[r2SCAN meta-GGA] N₃O₃Si₂YZr [Cc]: modulus of rigidity = 98 GPa, Young's modulus (Y) = 247 GPa
[r2SCAN+rVV10] PbPtSe3 [R-3]: modulus of rigidity = 18 GPa, Young's modulus (Y) = 48 GPa
[r2SCAN meta-GGA] O₁₂Si₃W₂ [R-3c]: modulus of rigidity = 50 GPa, Young's modulus (Y) = 131 GPa
[r2SCAN+U] Cu₂O₄Si [I4₁/amd]: modulus of rigidity = 62 GPa, Young's modulus (Y) = 158 GPa
[r2SCAN+U] Cu₄Hf₃O₈ [R-3m]: modulus of rigidity = 41 GPa, Young's modulus (Y) = 111 GPa
[r2SCAN+rVV10] Ge₃Ir₂Te₃ [R-3]: modulus of rigidity = 72 GPa, Young's modulus (Y) = 177 GPa
[r2SCAN+rVV10] YCrB4 [Pbam]: modulus of rigidity = 215 GPa, Young's modulus (Y) = 478 GPa
[r2SCAN+rVV10] wurtzite SeZn [P6₃mc]: modulus of rigidity = 29 GPa, Young's modulus (Y) = 77 GPa [experiment: SeZn (F-43m): shear modulus = 29 GPa (polycrystal, 298 K); SeZn (zincblende, F-43m): Young's modulus = 67 GPa]
[GGA-PBEsol] Cd₂MgNi₄Sn [P4/mmm]: modulus of rigidity = 40 GPa, Young's modulus (Y) = 109 GPa
[r2SCAN meta-GGA] As₂GeMg [Pna2₁]: modulus of rigidity = 29 GPa, Young's modulus (Y) = 74 GPa
[r2SCAN meta-GGA] Co8Pt [I4/mmm]: modulus of rigidity = 102 GPa, Young's modulus (Y) = 262 GPa
[r2SCAN meta-GGA] S₂SeZn₃ [Cc]: modulus of rigidity = 34 GPa, Young's modulus (Y) = 88 GPa